Computed values

vacuum-separated HfO2 (001) slab containing 6 cation planes and constructed from the non-centrosymmetric orthorhombic structure (space group Pca2_1), polar axis [001], coverage of 2 H2O per 26 Å² on each face, with 1 H⁺ per 26 Å² shifted from the positive face to the negative face | r2SCAN+rVV10 (remark: not checked against measurements) | polar displacement at the film center normalized to the bulk value (along the bulk polar direction): 108 % | mid-film cation–anion polar displacement (in-plane magnitude): 0.004 Å | cation off-centring towards the positive face, measured relative to the anions at the film centre: 0.310 Å
single Sb adatom on monolayer WS2, without surface reaction | HSE06+D3(BJ)//r2SCAN+rVV10 (remark: the same calculation in r2SCAN+rVV10 missed its lab check) | E_bind vs. free atom (> 0 if bound): 0.45 eV
clean Ge(001)-(2×1) surface, reaction SiH2Cl2(g) → SiHCl2* + H* (dissociative adsorption; SiHCl2 goes to the Ge atom and H to the Si atom) at the two atoms of one dimer (bare Ge and bare Si), 2.56 nm² simulation cell | r2SCAN+rVV10 (remark: this method missed its lab check on barriers) | activation barrier from the adsorbed state: 0.47 eV | transition state energy with respect to the isolated reactants: -0.06 eV | ΔE‡_rev: 2.01 eV | effective energy barrier (largest climb from any state to any later state on the path): 0.47 eV
one Ne atom interacting with a free-standing 1H-WS2 monolayer containing one V_S on its top face, in its physisorption well on the upper side | r2SCAN+rVV10 | net magnetic moment: 0.00 μB